DFT results

(110) surface of NiF$_2$, top Ni atom (originally bonded to 5 F) carrying 2 OCH3 (the surface has 2 F fewer), in-plane supercell area: 1.20 nm2 by r²SCAN+rVV10 => Bader charge of the Ni atom 1.40 e, total Bader charge of the ligands -1.15 e, outward displacement of the Ni atom 0.05 Å, length of the Ni atom's shortest bond to the surface 1.96 Å, number of the Ni atom's remaining bonds to the surface 3